With PBE0-D3(BJ)//ωB97X-D3(BJ), we obtain for gaseous W(OMe)⁺ (quintet, cation of: methoxotungsten) a spin-state splitting E_triplet − E_quintet (no ZPE) of 0.71 eV. With r2SCAN-D4//ωB97X-D3(BJ), we obtain for gaseous RuF2(OH)⁻ (quintet, anion of: difluoro(hydroxo)ruthenium) (remark: a ground state's spin is unsure) a spin-state splitting E_triplet − E_quintet (no ZPE) of -0.01 eV.